Simulation summary

NaTlGa2Cl8 [#148] by r2SCAN+rVV10 -> mean Bader charge (Na) 0.89 e, mean Bader charge (Tl) 0.82 e, mean Bader charge (Ga) 1.65 e, mean Bader charge (Cl) -0.63 e
In2S3 [C2/m] by r2SCAN+rVV10 -> mean Bader charge (In) 1.34 e, mean Bader charge (S) -0.89 e
Cd3(SeO3)2Cl2 [#12] by DFT (r2SCAN) -> mean Bader charge (Cd) 1.37 e, mean Bader charge (Se) 2.05 e, mean Bader charge (Cl) -0.68 e, mean Bader charge (O) -1.14 e
AgAu5Zn4 [#123] by DFT (r2SCAN) -> mean Bader charge (Ag) 0.20 e, mean Bader charge (Au) -0.55 e, mean Bader charge (Zn) 0.63 e
VPd6Tl [P4/mmm] by DFT (r2SCAN) -> mean Bader charge (V) 1.31 e, mean Bader charge (Pd) -0.29 e, mean Bader charge (Tl) 0.43 e
ordered RaSe0.5S0.5 [#166] by r2SCAN+rVV10 -> mean Bader charge (Ra) 1.48 e, mean Bader charge (Se) -1.47 e, mean Bader charge (S) -1.50 e
Sc3InGa2 [#123] by DFT (r2SCAN) -> mean Bader charge (Sc) 1.31 e, mean Bader charge (In) -1.14 e, mean Bader charge (Ga) -1.40 e
ScMn6Sn2Ge4 [P6/mmm] by DFT (r2SCAN) -> mean Bader charge (Sc) 1.56 e, mean Bader charge (Mn) 0.22 e, mean Bader charge (Sn) -0.01 e, mean Bader charge (Ge) -0.71 e
Ag3SeF2 [#71] by DFT (r2SCAN) -> mean Bader charge (Ag) 0.64 e, mean Bader charge (Se) -0.39 e, mean Bader charge (F) -0.77 e
Ca3LaP3 [#198] by DFT (r2SCAN) -> mean Bader charge (Ca) 1.41 e, mean Bader charge (La) 1.61 e, mean Bader charge (P) -1.95 e
MgNbPd6 [#123] by DFT (r2SCAN) -> mean Bader charge (Mg) 1.60 e, mean Bader charge (Nb) 1.55 e, mean Bader charge (Pd) -0.53 e
KNaMoO2F4 [#129] by DFT (r2SCAN) -> mean Bader charge (K) 0.90 e, mean Bader charge (Na) 0.91 e, mean Bader charge (Mo) 2.99 e, mean Bader charge (O) -1.00 e, mean Bader charge (F) -0.70 e
La12Rh6Sn [#204] by DFT (r2SCAN) -> mean Bader charge (La) 1.00 e, mean Bader charge (Rh) -1.60 e, mean Bader charge (Sn) -1.95 e
CuGa8 [#139] by DFT (r2SCAN) -> mean Bader charge (Cu) -0.10 e, mean Bader charge (Ga) 0.01 e
MgTiCoPt [#216] by DFT (r2SCAN) -> mean Bader charge (Mg) 1.60 e, mean Bader charge (Ti) 1.48 e, mean Bader charge (Co) -0.69 e, mean Bader charge (Pt) -2.38 e
C18H16N2PtS2 [#9] by r2SCAN+rVV10 -> mean Bader charge (N) -1.27 e, mean Bader charge (H) 0.05 e, mean Bader charge (Pt) 0.39 e, mean Bader charge (C) 0.08 e, mean Bader charge (S) -0.07 e